Simulation summary

Ti$_{4}$AlN$_{3}$ (P6$_{3}$/mmc) by r²SCAN (remark: metallic, and in good metals electrons carry most of the heat) -> electronic part of the thermal conductivity at room temperature derived from the electrical resistivity via the W–F law 16 W/m-K, bulk-to-shear modulus ratio 1.30, longitudinal sound velocity 9.47 km s⁻¹, v$_{t}$ 5.83 km s⁻¹, mean sound velocity v$_{m}$ 6.44 km s⁻¹, characteristic Debye temperature Θ 855 K, κ$_{L}$,min 2.3 W/m-K [lab value: longitudinal speed of sound 8685 m/s (413 MAX phase), transverse speed of sound 5201 m/s (413 MAX phase), Debye temperature 506 °C (calorimetric, adiabatic calorimetry)]
InPt$_{2}$Ti$_{2}$Sb (I-42d) by r²SCAN -> energy above the convex hull 0.0 meV atom⁻¹, energy of cohesion 5.17 eV atom⁻¹, crystal density 10.1 g/cm^3, formation energy with SOC -0.884 eV atom⁻¹